Calculated properties

Calculations on rhombohedral GaPSi (No. 160) with PET-OMat-S (machine-learned potential) yield a Voigt–Reuss–Hill shear modulus of 52.73 GPa, a Young's modulus (Voigt–Reuss–Hill average) of 129.7 GPa, a single-crystal elastic constant C11 of 154.8 GPa, a single-crystal elastic constant C12 of 49.10 GPa, a single-crystal elastic constant C13 of 33.62 GPa and a single-crystal elastic constant C33 of 176.9 GPa.